Simulation summary

Crystal  Symmetry  System  Method  Result
Zr-Zn compound Zr$_{4}$Zn$_{3}$  P6/mmm  (10$\bar{1}$1) face  r2SCAN  surface energy γ 1.77 J/m^2
Zn$_{2}$GeS$_{4}$  I$\bar{4}$2m  -  HSE06  computed lowest direct bandgap 3.60 eV; ρ 3.63 g/cm³; signed distance to the hull of all other phases (positive above) 17 meV per atom